crystal; space group; system; functional; remark; highest Γ-point phonon frequency [cm⁻¹]
Pd10ZnCd; C2/m; -; MACE-MPA-0 (machine-learned potential); without LO-TO splitting; 200
HgLi2Se; Fm-3m; -; vdW-DF; without LO-TO splitting; 280
AuH5Rb2; I4mm; +3.6% (001) biaxial strain, out-of-plane dimension fixed; r2SCAN; without LO-TO splitting; 2066
O2PbV; R-3m; -; r2SCAN; "doubtful: the cells may be in different spin or electronic states, so their differences needn't come from the stated change; without LO-TO splitting"; 516
CoFePt; Imm2; -; PBEsol; without LO-TO splitting; 244
Ba2Bi2O2Te3; C2/m; -; r2SCAN; without LO-TO splitting; 509
LiSiZr; P-6m2; -; HSE06; without LO-TO splitting; 565
AuBe2GaSe4; I-42m; -; PBEsol+D3(BJ); without LO-TO splitting; 500
FeLa2LiO6; R-3; -; MACE-MPA-0 (machine-learned potential); "not the ground state; without LO-TO splitting"; 501
N6Sr; Fddd; -; r2SCAN; without LO-TO splitting; 2183
GaNSrZn; P4/nmm; -; PBEsol; without LO-TO splitting; 721
AgCsF6Hf; P312; +6.75% shear deformation between [1-100] and [11-20]; HSE06; without LO-TO splitting; 576
Co3N; P6322; +1.5% uniaxial strain along [0001]; r2SCAN; without LO-TO splitting; 548
L12 CdPt3; -; at the lattice parameters of Pt3In; r2SCAN; without LO-TO splitting; 184
HfSi4Ti2W; Pmm2; -; SevenNet-l3i5 (machine-learned potential); without LO-TO splitting; 408
Sr2Ge; Fm-3m; -; PBEsol; without LO-TO splitting; 119